ZnBe4S5 [I-4m2] / HSE06 / magnetic moment per atom 0.00 μB per atom
Li2Mn4Au3 [Amm2] / r2SCAN / magnetic moment per atom 0.00 μB per atom
Ta3Co2B3 (tantalum cobalt boride) [Cmcm, no. 63] / PBE / magnetic moment per atom 0.00 μB per atom
MgBeZnAs2 (magnesium beryllium zinc arsenide) [P3m1, no. 156] / r2SCAN+rVV10 / magnetic moment per atom 0.00 μB per atom
RbLuW2O8 (rubidium lutetium tungsten oxide) [I-4, no. 82] / HSE06 / magnetic moment per atom 0.00 μB per atom
inverse perovskite Ba3SiO / PBE / magnetic moment per atom 0.00 μB per atom
ZrMnFe3P2 (zirconium manganese iron phosphide) [Pmn21, no. 31] / r2SCAN / magnetic moment per atom 0.00 μB per atom
CsMnVSe3 [Cmcm] / r2SCAN+rVV10 / magnetic moment per atom 0.00 μB per atom
HgGaI3Br [P-1, no. 2] / optB86b-vdW / magnetic moment per atom 0.00 μB per atom
K2CaSiO4 [I-4, no. 82] / r2SCAN / magnetic moment per atom 0.00 μB per atom
YMn7O12 (yttrium manganese oxide) [Im-3, no. 204] / r2SCAN / magnetic moment per atom 1.40 μB per atom
Ta5Ge3C [P63/mcm, no. 193] / PBEsol / magnetic moment per atom 0.00 μB per atom
ScNbBO [Cmcm, no. 63] / PBE / magnetic moment per atom 0.00 μB per atom
Li5Mn4N6 [Cm] / r2SCAN / magnetic moment per atom 0.00 μB per atom
Mg-Pd-Pb compound Mg7PdPb4 [P-43m, no. 215] / r2SCAN / magnetic moment per atom 0.00 μB per atom
CH3PCl3 [P1, no. 1] / r2SCAN / magnetic moment per atom 0.00 μB per atom
BaCeYb2O5 [Cmc21] / r2SCAN+U (remark: the magnetic order is undecided) / magnetic moment per atom 0.00 μB per atom
La-Ru compound LaRu2 [P63/mmc, no. 194] / PBEsol / magnetic moment per atom 0.00 μB per atom
LiAuC2 (lithium gold carbide) [P-6m2, no. 187] / r2SCAN / magnetic moment per atom 0.00 μB per atom
NbVS2 (niobium vanadium sulfide) [Pnnm, no. 58] / r2SCAN / magnetic moment per atom 0.00 μB per atom
TmIr4B4 [P42/nmc] / PBE (remark: 4f moments left out) / magnetic moment per atom 0.00 μB per atom
ScZrCoSi (scandium zirconium cobalt silicide) [Amm2, no. 38] / r2SCAN / magnetic moment per atom 0.00 μB per atom
Rb3Mn2Cl7 [I4/mmm] / r2SCAN+U / magnetic moment per atom 0.00 μB per atom
RbAg2As [P4/nmm] / r2SCAN / magnetic moment per atom 0.00 μB per atom
Cs-Ag-Au compound Cs2AgAu [Fm-3m, no. 225] / r2SCAN+rVV10 / magnetic moment per atom 0.00 μB per atom
Li-Rh-Cd-In compound Li2RhCdIn [R-3m, no. 166] / r2SCAN / magnetic moment per atom 0.00 μB per atom
CaCo4O5 (calcium cobalt oxide) [Pna21, no. 33] / r2SCAN+U / magnetic moment per atom 0.00 μB per atom
CsTaSe3 (cesium tantalum selenide) [P63mc, no. 186] / PBE / magnetic moment per atom 0.00 μB per atom
LiNi2CuB2 [P6222] / r2SCAN / magnetic moment per atom 0.00 μB per atom
YMgPt4B4 (yttrium magnesium platinum boride) [C2, no. 5] / r2SCAN / magnetic moment per atom 0.00 μB per atom
Na4CaO3 [P-1] / r2SCAN / magnetic moment per atom 0.00 μB per atom
LiCo4O8 (lithium cobalt oxide) [F-43m, no. 216] / r2SCAN / magnetic moment per atom 0.23 μB per atom